First-principles data

* Sc5NO5 (C2/m), (100) surface, 4.7 Å film: DFT-r2SCAN density of electronic states g(E) within roughly 0.2 eV on either side of the Fermi level 0.474 states/eV per atom
* Nb6Fe7 (No. 166), point defect Hf_Nb (8-fold site), doped with 16.7% hafnium: PBEsol+DMFT largest lasting magnetic moment of any d shell in the paramagnetic regime 0.780 μ_B, maximum equal-time d-shell moment 1.946 μ_B
* BaCa3Ir (No. 166), point defect Cs_Ba, 1 out of 7: DFT-r2SCAN substitution energy E_sub 0.64 eV
* Rb2PbO3 (110) (No. 62), slab thickness = 7.9 Å: DFT-HSE06 average nearest-neighbor distance 2.279 angstrom, film thickness (nucleus to nucleus) 8.052 angstrom, separation of the closest pair of atoms 2.004 angstrom
* LaPd2Al2 (No. 129): r²SCAN+D3(BJ)-ATM density of electronic states g(E) within roughly 0.4 eV on either side of the Fermi level 0.665 states/eV per atom
* Pd7Cu (No. 225), point defect V_Pd× (next to 2 Cu and 10 Pd), 32 atoms per supercell: DFT-HSE06 (remark: doubtful) density of electronic states g(E) within roughly 0.4 eV on either side of the Fermi level 0.900 states/eV per atom
* LaScTiIr2 (100) (No. 119), slab thickness = 8.5 Å: r²SCAN+D3(BJ)-ATM specific surface energy 1.60 J/m²
* CaSc2O4 (calcium scandate) (No. 141), point defect S_O, 1 out of 16: DFT-r2SCAN substitution energy E_sub 3.20 eV
* Mg2CdSe3 (No. 9), point defect P_Se (site 2 of 3), 1 out of 18: DFT-PBEsol total magnetization of the cell 1 μ_B, maximum local spin moment 0.327 μ_B
* CaMgTeSO8 (No. 156): DFT-PBEsol average high-frequency dielectric constant 2.961, n∞ (orientational average) 1.721, signed birefringence (nε − nω) -0.136
* Fe5Ir (110) (No. 123), slab thickness = 7.9 Å: PBEsol+DMFT largest lasting magnetic moment of any d shell in the paramagnetic regime 2.631 μ_B, maximum equal-time d-shell moment 2.836 μ_B
* La2NiAl4Ge2 (No. 139), point defect Y_La, 1 out of 8: DFT-PBEsol (remark: doubtful: it relaxed to a cell whose proportions differ from the given one's by over 8%) density of electronic states g(E) within roughly 0.4 eV on either side of the Fermi level 0.421 states/eV per atom
* GdInO3 (gadolinium indate) (No. 185): MACE-MPA-0 (machine-learned potential) heat of formation -2.69 eV/atom
* Y6RuRh5 (Cmmm), (010) surface, 7.2 Å film: r²SCAN+SOC electron work function 3.79 eV
* Y2PbTe4 (001) (No. 12), slab thickness = 20.4 Å: BEEF-vdW valence band maximum below the vacuum level 5.61 eV
* Bi2Sb2Te3 (R-3m), (11-20) surface, 10.9 Å film: DFT-r2SCAN electron work function 4.51 eV
* SnGe15 (Amm2), neutral Ge vacancy (site 9 of 11), 32-atom cell: DFT-r2SCAN mean radial displacement of the defect's first coordination shell (positive outward) -0.183 angstrom, greatest distance moved by any host atom 0.217 angstrom
* Hf4FeSi (P4/mcc): DFT-HSE06 (remark: doubtful: it includes the strain energy of another functional's geometry) heat of formation -0.19 eV/atom
* La2AgCu (Pmn21), (100) surface, 4.7 Å film: BLYP electron work function 1.99 eV
* Ge2N2O (No. 8), point defect W_Ge, 1 out of 12: BLYP total magnetization of the cell 1.992 μ_B, maximum local spin moment 1.316 μ_B
* HfZr3S8 (No. 10), point defect I_S (site 2 of 4), 1 out of 24: r²SCAN+D3(BJ) calculated largest Eg near the Fermi energy 1.315 eV, calculated HOMO-LUMO energy gap ΔEHL 0.000 eV
* V3Zn2N (001) (No. 213), slab thickness = 4.9 Å: AM05 electron work function 3.45 eV
* CsNO2 (cesium nitrite) (No. 152), point defect Ge_N, doped with 16.7% germanium: optPBE-vdW total magnetization of the cell 1 μ_B, maximum local spin moment 0.224 μ_B
* wurtzite magnesium telluride (No. 186), point defect Li_Mg, doped with 5.56% lithium: mBJ calculated largest Eg near the Fermi energy 3.560 eV, calculated HOMO-LUMO energy gap ΔEHL 0.000 eV [experiment: undoped MgTe (β, wurtzite, P63mc): band gap = 3.49 eV (direct)]